formula	space group	system	theory	result
In2Te5	P1, #1	point defect Mn_{In} (site 2 of 2), 1 of 8 replaced	HSE06+D3(BJ)	calculated widest gap near the Fermi level 0.725 eV; calculated gap between filled and empty levels 0.121 eV; net spin moment of the cell 4 μB; largest spin moment on one atom 4.496 μB
chalcopyrite AgAlS2	I-42d	Na substituting for Al, 1 in 8	r²SCAN	net spin moment of the cell 2 μB; largest spin moment on one atom 0.154 μB